Computed values

Si(111), with one OH on each top Si atom, etch step (*Si)3Si(OH) + HF(g) → (*Si)3SiF + H2O(g) (HF replacing OH), 1.15 nm² cell
functional: RPBE//r²SCAN+rVV10
remark: r2SCAN+rVV10 missed its lab check on barriers
activation energy from the adsorbed state: 0.98 eV
ΔETS (relative to the separated reactants): 0.58 eV
activation energy of the reverse reaction, measured from the adsorbed products: 0.72 eV

a-SiO2 surface, OH coverage 4.1 nm⁻², reaction O-H* + (O)2AlEt* → (O)3Al* + C2H6 (later ligand exchange; following O-H* + AlEt3 → O-AlEt2* + C2H6 and then O-H* + O-AlEt2* → (O)2AlEt* + C2H6; the grafted Al is bonded to two O of the surface), 1.45 nm² cell
functional: ωB97M-V//r²SCAN+rVV10
remark: r2SCAN+rVV10 missed its lab check on barriers; may be largely strain; one patch of a glass that a learned potential made
activation energy barrier (Ea): 1.56 eV